Computed values

Calculations on GdCu₂Al₃ (P6/mmm) with PET-OMat-S (machine-learned potential) yield a cell volume per atom of 16.9 Å³/atom. Calculations on TaRuCo₂ (P4/mmm) (ε_[100] = +1.2%, uniaxial) with BEEF-vdW yield a wavenumber of the lowest-lying optical phonon at the Brillouin zone centre (negative if imaginary) of 136.4 cm-1. Calculations on IrSbP (P21/c) (+1.6% biaxial strain in the (001) plane, other dimensions held) with DD-RSH-CAM yield a computed electronic band gap of 1.19 eV. Calculations on Hf₃Sn₂O₁₀ (R-3m) with DFT (PBEsol) yield an effective mass of electrons of 0.47 mₑ.